DFT results

Formula  Symmetry  Case  Functional  Remark  Result
amorphous indium gallium zinc oxide with an atomic ratio of In:Ga:Zn = 3:2:1  -  O atom (bonded to 3 In; 3.54 Å from the defect) at interstitial H (charge -1; as H on metal; nearest metals Ga at 1.6 Å, Ga at 2.9 Å, In at 3.0 Å, Zn at 3.5 Å and Ga at 3.5 Å)  LAK on r2SCAN geometries  such values missed their lab check; a learned potential made the glass; usually not the lowest form at this charge  ¹⁷O quadrupolar coupling constant C_Q 5.09 MHz
SiF$_4$ on GaN(0001) with 75% of top Ga sites capped by NH$_2$ and 25% by NH$_3$  -  molecularly adsorbed at 0.95 per nm²  r2SCAN+rVV10  the slab has an unscreened polarization field  substrate deformation energy E$_{def}$,sub 0.02 eV; E$_{def}$(adsorbate) 0.02 eV; interaction energy of the deformed adsorbate and surface -0.39 eV; change in nonlocal dispersion energy on adsorption -0.18 eV; zero-point vibrational energy difference upon adsorption 0.01 eV; largest harmonic wavenumber of the adsorbed species 1018 cm⁻¹
H-covered GaN(000-1)  -  neutral Y atom on Ga's site, H on three top atoms in four, 1.05 nm² cell  ωB97M-V//r2SCAN+rVV10  r2SCAN+rVV10 missed its lab check; includes a rearrangement of the surface  E(layer 4) − E(layer 6) -0.29 eV
α-Al2O3  R-3c  C on Al's site next to C on Al's site, charge +4, Ci symmetry, local vibrational mode: the 5th highest of 6, mostly of atoms other than the defect's C and C  DFT (r2SCAN)  its lab check passed, but had no case like this  harmonic vibrational frequency 1039 cm⁻¹; harmonic LVM frequency ω of the doubly ¹³C-labeled defect (both ¹²C replaced) 1038 cm⁻¹
amorphous In-Ga-Zn oxide (In:Ga:Zn = 3:1:2)  -  In atom (bonded to 6 O; 3.93 Å from the defect) (the lower in shift of 2 such) at an O vacancy with one H 2.8 Å away (charge -1; as H on metal; the missing O was bonded to 2 In, 1 Ga and 1 Zn; the metals nearest to the vacant site are In at 1.5 Å, In at 2.1 Å, Zn at 2.2 Å, Ga at 2.2 Å and Ga at 3.4 Å)  DFT (r2SCAN)  not checked against measurements; a learned potential made the glass; metals trap two of the electrons, and in HSE06 such forms are almost never as stable as charge +1; without the cell's charged background, about 0.2 eV higher per unit of positive charge; with the core hole its sign may differ  initial-state In 1s binding energy relative to the average for indium in the defect-free film -0.07 eV; initial-state contribution to the In 1s binding energy shift, referenced to the same atom with no defect present 0.09 eV
tetragonal SrTiO3  I4/mcm  Ru on Ti's site, charge 0, spin 1, about C1 symmetry, nucleus: Ru with 6 O at 1.90 to 2.01 Å, part of the defect and with the most spin  PBEsol on HSE06 geometries  some of the distortion may be the host's own  net unpaired spin inside the atomic Voronoi polyhedron 1.243 electrons
step AlH(CH$_3$)$_2$* → Al(CH$_3$)$_2$* + H* on Cp-precovered NiAl(110) (Al/Ni termination, 2.4 Cp nm⁻²)  -  1.64 nm² surface supercell  r2SCAN+rVV10//rev-vdW-DF2  the same calculation in rev-vdW-DF2 missed its lab check on clean surfaces' barriers; the layer rearranges into a higher form than its reference, and a lower one may exist; the search may have missed a lower arrangement of the layer; the clean surface's cell may differ in width  TS energy shift, covered minus clean surface, gas-referenced 0.10 eV
TaCl$_4$(CF3COCHCOCF3) + e⁻ → TaCl$_4$ + [CF3COCHCOCF3]⁺ (rearranged) + 2 e⁻, gas phase  -  hfac: hexafluoroacetylacetonato  ωB97M-V//ωB97X-D3(BJ)  not checked against measurements  E$_{th}$ (thermochemical, 0 K) 14.10 eV